First-principles data

We ran r2SCAN+rVV10 on Sr$_{3}$Ce$_{2}$ThBi$_{6}$ [C2/m, #12] and found that its magnitude of m$_{s}$(Ce) with SOC is 0.80 Bohr magnetons.
When Mn$_{3}$Ti$_{3}$Sn$_{2}$O$_{16}$ [Cm, #8] is calculated with r2SCAN+U, the magnitude of m$_{s}$(Mn) with SOC is 2.63 Bohr magnetons.
When Rb$_{2}$AcOsO$_{6}$ [Fm$\bar{3}$m, #225] is calculated with r2SCAN, the magnitude of m$_{s}$(Os) with SOC is 0.36 Bohr magnetons and the total spin magnetic moment with spin-orbit coupling is 0.83 μB per formula unit.
We ran r2SCAN+U on SrNpZrO$_{6}$ [P$\bar{3}$1c, #163] and found that its magnitude of m$_{s}$(Np) with SOC is 0.96 Bohr magnetons and its total spin magnetic moment with spin-orbit coupling is 0.94 μB per formula unit.
We ran r2SCAN+rVV10 on Sr4SbAsN [Cmcm] and found that its magnitude of m$_{s}$(N) with SOC is 0.40 Bohr magnetons and its total spin magnetic moment with spin-orbit coupling is 0.43 μB per formula unit.
We ran r2SCAN on Np$_{2}$PuO$_{6}$ [Immm, #71] and found that its magnitude of m$_{s}$(Np) with SOC is 2.52 Bohr magnetons and its magnitude of m$_{s}$(Pu) with SOC is 3.52 Bohr magnetons.
When In$_{2}$NpCl$_{6}$ [P4$_{2}$/mnm, #136] is calculated with r2SCAN+rVV10, the magnitude of m$_{s}$(Np) with SOC is 2.74 Bohr magnetons.
We ran r2SCAN on HfFeIr [Imma] and found that its magnitude of m$_{s}$(Hf) with SOC is 0.19 Bohr magnetons, its magnitude of m$_{s}$(Fe) with SOC is 2.75 Bohr magnetons, its magnitude of m$_{s}$(Ir) with SOC is 0.26 Bohr magnetons and its total spin magnetic moment with spin-orbit coupling is 2.63 μB per formula unit.
When Fe$_{3}$Rh$_{2}$Pt [P4/mmm, #123] is calculated with r2SCAN, the magnitude of m$_{s}$(Fe) with SOC is 3.34 Bohr magnetons.
When NiRh$_{6}$Pt$_{5}$ [Immm, #71] is calculated with r2SCAN, the magnitude of m$_{s}$(Ni) with SOC is 1.10 Bohr magnetons, the magnitude of m$_{s}$(Rh) with SOC is 0.39 Bohr magnetons, the magnitude of m$_{s}$(Pt) with SOC is 0.21 Bohr magnetons and the total spin magnetic moment with spin-orbit coupling is 4.29 μB per formula unit.
When Tl2CrZr2S6 [C2/m] is calculated with r2SCAN, the magnitude of m$_{s}$(Cr) with SOC is 3.27 Bohr magnetons.
We ran r2SCAN+rVV10 on RbCdNpTe$_{3}$ [P2$_{1}$/m, #11] and found that its magnitude of m$_{s}$(Np) with SOC is 3.69 Bohr magnetons and its total spin magnetic moment with spin-orbit coupling is 3.88 μB per formula unit.
When Na2UTiTe4 [P2/m] is calculated with r2SCAN+rVV10, the magnitude of m$_{s}$(U) with SOC is 2.33 Bohr magnetons, the magnitude of m$_{s}$(Ti) with SOC is 1.33 Bohr magnetons and the total spin magnetic moment with spin-orbit coupling is 3.91 μB per formula unit.
We ran r2SCAN on Pt2CrAl [I4/mmm] and found that its magnitude of m$_{s}$(Cr) with SOC is 3.31 Bohr magnetons.
When CsPtWO6 [Imma] is calculated with r2SCAN, the magnitude of m$_{s}$(Pt) with SOC is 0.05 Bohr magnetons and the total spin magnetic moment with spin-orbit coupling is 0.04 μB per formula unit.
We ran r2SCAN on TaV$_{4}$Sb$_{4}$ [I4/m, #87] and found that its magnitude of m$_{s}$(V) with SOC is 1.46 Bohr magnetons.
When CsNpSnSe3 [P21/m] is calculated with r2SCAN+rVV10, the magnitude of m$_{s}$(Np) with SOC is 3.58 Bohr magnetons and the total spin magnetic moment with spin-orbit coupling is 3.88 μB per formula unit.
We ran r2SCAN+U on Hg2PdNpO6 [C2/m] and found that its magnitude of m$_{s}$(Np) with SOC is 0.93 Bohr magnetons.
We ran r2SCAN on Ce₃PbNa₄S₈ [R3̄m] and found that its magnitude of m$_{s}$(Ce) with SOC is 0.70 Bohr magnetons and its total spin magnetic moment with spin-orbit coupling is 0.66 μB per formula unit.
We ran r2SCAN on HfCo12B6 [R-3m] and found that its magnitude of m$_{s}$(Hf) with SOC is 0.17 Bohr magnetons and its total spin magnetic moment with spin-orbit coupling is 9.33 μB per formula unit.
We ran r2SCAN on RbNaPuF$_{6}$ [P$\bar{3}$1c, #163] and found that its magnitude of m$_{s}$(Pu) with SOC is 3.35 Bohr magnetons and its total spin magnetic moment with spin-orbit coupling is 3.86 μB per formula unit.
When Eu$_{2}$Sn$_{3}$O$_{8}$ [C2/m, #12] is calculated with r2SCAN, the magnitude of m$_{s}$(Eu) with SOC is 6.54 Bohr magnetons.
We ran r2SCAN on Fe$_{3}$NiPt$_{6}$ [P2$_{1}$/m, #11] and found that its magnitude of m$_{s}$(Ni) with SOC is 0.95 Bohr magnetons, its magnitude of m$_{s}$(Pt) with SOC is 0.43 Bohr magnetons and its total spin magnetic moment with spin-orbit coupling is 13.22 μB per formula unit.
When WMo$_{3}$Fe$_{8}$ [R3m, #160] is calculated with r2SCAN, the magnitude of m$_{s}$(Fe) with SOC is 2.62 Bohr magnetons and the total spin magnetic moment with spin-orbit coupling is 20.59 μB per formula unit.